PBEsol on rescaled r2SCAN geometries run on NTi2 [P42/mnm, No. 136], bound Ar–vacancy pair, with the vacancy on the N site,, argon with 6 Ti in its first coordination shell (remark: not checked against measurements) finished: interstitial Ar–vacancy binding energy without zero-point correction (positive = attractive) = 1.41 eV, Eb(Ar–vacancy) for interstitial Ar (positive = bound, incl. r²SCAN ZPE) = 1.40 eV
LAK on r2SCAN geometries run on amorphous In-Zn oxide (In:Zn = 2:1), Zn atom (neighbours O at 1.87, 1.94 and 2.00 Å; nearest metal In at 2.96 Å; 2.36 Å from the defect) at an O vacancy with one H 2.7 Å away (charge 0; as H on metal; the missing O was bonded to 3 In; the metals nearest to the vacant site are In at 1.7 Å, Zn at 2.4 Å, In at 2.5 Å, Zn at 2.5 Å and Zn at 3.2 Å) (remark: not checked against measurements; a learned potential made the glass; the structure isn't a minimum in HSE06; it may ionize in a larger cell; the isotropic part lacks core polarization; this form is never the stable one in HSE06) finished: zinc-67 isotropic hyperfine constant = -19.3 MHz, smallest-magnitude principal value of the ⁶⁷Zn hyperfine tensor = -12.0 MHz, ⁶⁷Zn hyperfine coupling Ayy (intermediate-magnitude principal value) = -20.3 MHz, largest-magnitude principal component of the zinc-67 hyperfine interaction = -25.5 MHz
RPBE on r2SCAN geometries run on Be_Ta in a-Ta50Si20N30, averaged over sites (remark: not checked against measurements; a learned potential made the glass; some hops differ from the host atom's; only 2 sites gave a value; sites were chosen for an easy hop of the host's atom) finished: binding energy of the solute–V_Ta pair at neighbouring sites (positive = bound) = -0.21 eV, difference in vacancy-mediated diffusion activation energy from Ta self-diffusion, taken as barrier difference less vacancy binding energy = -1.19 eV
ωB97X-D3(BJ) run on gas-phase abstraction Ir(EtCp)(CO)2 + O → Ir(cyclo[C(CH2CH2)CHCHCHCH])(CO)2 + OH finished: activation entropy ΔS‡ at 298 K and 1 bar (triplet pathway, relative to isolated reactants) = -134.9 J/(mol K), ZPE(TS) − ZPE(separated reactants) for the triplet channel = -15.8 kJ mol⁻¹